Computed values

[vdW-DF3-opt2] CaPbZn2O2S2 in P3m1: directional harmonic mean hole mass ⟨1/m_h*⟩⁻¹ = 0.511 m0
[r²SCAN] Cu2CdSiTe4 in Ama2: directional harmonic mean hole mass ⟨1/m_h*⟩⁻¹ = 0.198 m0
[optPBE-vdW] C8H4N2Se2 in P21/c, on the lattice of C8H4N2S2: directional harmonic mean hole mass ⟨1/m_h*⟩⁻¹ = 2.859 m0
[r²SCAN] BaSe2Mo2O11 in Cmc21, +2.25% isotropic strain within the (010) plane (remark: doubtful): directional harmonic mean hole mass ⟨1/m_h*⟩⁻¹ = 3.987 m0
[mBJ] Al2IrCoBe8 in P-4m2, pressure: 6 GPa: directional harmonic mean hole mass ⟨1/m_h*⟩⁻¹ = 0.300 m0, median optical excitation energy = 2.883 eV
[r2SCAN+D3(BJ)] C4H4O2 in P-1, at 2 GPa (remark: doubtful): directional harmonic mean hole mass ⟨1/m_h*⟩⁻¹ = 2.639 m0
[rVV10] C12H6N2O2S in P21/c, at 4 GPa: directional harmonic mean hole mass ⟨1/m_h*⟩⁻¹ = 1.935 m0
[PBEsol] Mg2BeSeTe2 in Imm2: directional harmonic mean hole mass ⟨1/m_h*⟩⁻¹ = 0.660 m0